{"compound": "BiFe2AlO6", "space_group": "P4/mmm", "method": "optPBE-vdW", "volume [Å³ per atom]": 11}